Calculated properties

DFT-r2SCAN run on Cr2NiIn intermetallic (space group F-43m) finished: total magnetic moment per atom = 0.2 μB per atom
DFT-r2SCAN run on NbRu6Ga5 intermetallic (space group Cmmm) finished: formation energy from the elements = -0.4 eV/atom
DFT-r2SCAN run on iron cobalt boride Fe3CoB3 (space group Cmcm) finished: volume per atom = 9 Å3/atom
r²SCAN+rVV10 run on AuGaSiO5 (space group C2/m) finished: total magnetic moment per atom = 0.0 μB per atom
DFT-r2SCAN run on ScSi3N5 (space group I4/m) finished: formation energy from the elements = -1.4 eV/atom
r²SCAN+rVV10 run on nickel scandium aluminum sulfide NiScAlS4 (space group P4/nmm) finished: formation energy from the elements = -1.2 eV/atom
r²SCAN+rVV10 run on lanthanum molybdenum arsenide La3MoAs5 (space group P6_3/mcm) finished: D_calc = 7.14 g/cc, E_hull (compound itself excluded from the hull) = 95 meV per atom, cohesive energy = 5.00 eV/atom, DOS at EF = 0.61 per eV per atom
DFT-r2SCAN run on tungsten molybdenum technetium carbide WMo4TcC6 (space group P-62m) finished: B0 = 377 GPa
DFT-r2SCAN run on GeSe2S (space group P212121) finished: volume per atom = 28 Å3/atom
r²SCAN+rVV10 run on Ge5Te3 (space group R-3m) finished: formation energy from the elements = 0.1 eV/atom
DFT-HSE06 run on Al10Si15O44 (space group P1) finished: total magnetic moment per atom = 0.0 μB per atom
the RPA on the volume (on r²SCAN's orbitals) run on francium bismuth hydride Fr5BiH2 (space group I4/mcm) finished: volume in the random-phase approximation = 43.85 Å3/atom